monoclinic Bi<sub>2</sub>Pd, (001) facet, 16.8 Å thick film by DFT-r2SCAN → density of states within about 0.2 eV of the Fermi level 0.482 states/eV per atom
TiRu<sub>2</sub>Al (P4/mmm, #123), (110) facet, 4.3 Å thick film by DFT-r2SCAN (remark: doubtful) → density of states within about 0.2 eV of the Fermi level 1.083 states/eV per atom